Crystal	Space group	Case	Theory	Remark	Result
Nb₂VMo	F4̄3m, #216	-	DFT-PBEsol	-	density of states within about 0.2 eV of the Fermi energy 1.166 states/eV per atom; average vF 5.018 10⁵ m/s
Pt₇SnSb₂(100) surface	I4/mmm, #139	slab thickness = 4.0 Å	DFT-r2SCAN	-	density of states within about 0.2 eV of the Fermi energy 0.506 states/eV per atom
PuRh₃	Pm3̄m, #221	-	DFT-PBEsol	-	density of states within about 0.2 eV of the Fermi energy 4.271 states/eV per atom; average vF 1.009 10⁵ m/s
InAu₇Ge₂(100) surface	I4/mmm, #139	slab thickness = 6.5 Å	DFT-PBEsol	-	density of states within about 0.2 eV of the Fermi energy 0.428 states/eV per atom
Pt₇Au₂	P3̄1m, #162	-	DFT-PBEsol	-	density of states within about 0.2 eV of the Fermi energy 1.338 states/eV per atom; arithmetic mean of the Voigt and Reuss shear moduli 60.56 GPa; Hill-averaged Young's modulus 168.7 GPa; C11 366.1 GPa; C12 213.9 GPa; C13 206.0 GPa
LaZrSi(100) surface	P4/nmm, #129	slab thickness = 10.6 Å	DFT-r2SCAN	-	density of states within about 0.2 eV of the Fermi energy 1.018 states/eV per atom
Co₂AuCuSn₄	P3̄m1, #164	-	DFT-PBEsol	-	density of states within about 0.2 eV of the Fermi energy 0.604 states/eV per atom; arithmetic mean of the Voigt and Reuss shear moduli 47.98 GPa; Hill-averaged Young's modulus 126.7 GPa; C11 165.5 GPa; C12 98.43 GPa; C13 81.58 GPa
CaRhBi(100) surface	Pnma, #62	slab thickness = 14.6 Å	r2SCAN+SOC	-	density of states within about 0.2 eV of the Fermi energy 0.533 states/eV per atom
B19 MoRh(001) surface	Pmma, #51	slab thickness = 19.1 Å	DFT-r2SCAN	-	density of states within about 0.2 eV of the Fermi energy 0.825 states/eV per atom
YSi₂	-	film, in (110) orientation,, ca. 8 Å thick, outermost yttrium exchanged for scandium	DFT-PBEsol	-	density of states within about 0.2 eV of the Fermi energy 0.457 states/eV per atom
IrCoNi₂Al₄(100) surface	I4mm, #107	slab thickness = 10.0 Å	DFT-HSE06	-	density of states within about 0.2 eV of the Fermi energy 0.318 states/eV per atom
Ti₃Ga	-	film, in (111) orientation,, ≈9-Å-thick layer	DFT (LDA)	-	density of states within about 0.2 eV of the Fermi energy 1.550 states/eV per atom
PdNi₂B(001) surface	Cmcm, #63	slab thickness = 13.3 Å	optB88-vdW	-	density of states within about 0.2 eV of the Fermi energy 0.621 states/eV per atom
Hf₆MnZn₅(001) surface	Immm, #71	slab thickness = 13.7 Å	vdW-DF-cx	-	density of states within about 0.2 eV of the Fermi energy 0.757 states/eV per atom
La₃Ag₂Al₄(110) surface	C2/m, #12	slab thickness = 8.5 Å	MS0	-	density of states within about 0.2 eV of the Fermi energy 0.710 states/eV per atom
Sr₂Pd(101) surface	I4/mcm, #140	slab thickness = 12.7 Å	DFT-HSE06	-	density of states within about 0.2 eV of the Fermi energy 0.493 states/eV per atom
PtB	-	film, in (112̄0) orientation,, ca. 9 Å thick, outermost platinum exchanged for palladium	vdW-DF2	doubtful	density of states within about 0.2 eV of the Fermi energy 0.294 states/eV per atom
GeSbTe₃	R3m, #160	nanosheet, 3L	rVV10	-	density of states within about 0.2 eV of the Fermi energy 0.636 states/eV per atom
PdHg	P213	-	WC	-	density of states within about 0.2 eV of the Fermi energy 0.408 states/eV per atom
TiBi	P4/nmm, #129	nanosheet, 1L	r2SCAN+D3(BJ)	-	density of states within about 0.2 eV of the Fermi energy 0.694 states/eV per atom
TaMn(110) surface	Pm3̄m, #221	slab thickness = 8.6 Å	HISS	-	density of states within about 0.2 eV of the Fermi energy 0.339 states/eV per atom; spin polarization near the Fermi level -33.50 %; largest local magnetic moment (spin contribution) 3.703 μB
Ba₃Sr₂Ca(100) surface	Cmmm, #65	slab thickness = 6.6 Å	DFT-PBEsol	doubtful	density of states within about 0.2 eV of the Fermi energy 1.320 states/eV per atom
HfCoGe₂(100) surface	P4/nmm, #129	slab thickness = 11.3 Å	DFT-r2SCAN	-	density of states within about 0.2 eV of the Fermi energy 0.480 states/eV per atom
Zr₂AlSi₂	-	film, in (100) orientation,, around 8 Å in thickness, indices relative to the ordered structure's axes	MS-PBEl	-	density of states within about 0.2 eV of the Fermi energy 0.498 states/eV per atom